Simulation summary

Mn$_{0.75}$Cd$_{0.25}$Se (space group P6$_{3}$mc), chemically disordered alloy; r2SCAN+rVV10; volume: 26 Å³ per atom
L21 Fe$_{2}$TiSi, (111) surface plane, Fe termination above Si and, on the other side, Ti termination above Fe; r²SCAN; mean surface energy: 3.51 J/m²; mean tensile surface stress averaged over directions: 3.5 N/m
ordered Hg$_{0.25}$Cd$_{0.75}$Te (space group P-43m), In$_\text{Cd}$ center; r2SCAN+rVV10 with HSE06 band edges; transition level below conduction band (+1/0): 0.01 eV
KNbPdTe$_{3}$ (space group P2$_{1}$/m); r2SCAN+rVV10; states at Fermi level with spin-orbit coupling: 0.11 per eV per atom
Al$_{4}$C$_{2}$SeS (space group I-4), F$_\text{S}$ center; HSE06; transition level above valence band (+1/0): 2.24 eV; transition level below conduction band (+1/0): 0.04 eV
Mg$_{2}$SiO$_{4}$ (space group Cmc2$_{1}$), N$_\text{O}$ center, site at 0 0.01 0.25, multiplicity 4, Wyckoff letter a; HSE06; transition level above valence band (0/-1): 2.35 eV; transition level below conduction band (0/-1): 4.39 eV
P$_{4}$ON$_{6}$ (space group Pnnm), Cu$_\text{i}$ center; r2SCAN with HSE06 band edges (remark: further charges may be stable); unpaired electrons (charge +2): 1; unpaired electrons (charge +1): 0.00; unpaired electrons (charge -1): 0.00
geikielite (MgTiO3) (space group R-3), Nb on Ti's site; HSE06; transition level above valence band (+1/0): 4.40 eV; transition level below conduction band (+1/0): 0.91 eV; transition level above valence band (0/-1): 4.90 eV; transition level below conduction band (0/-1): 0.41 eV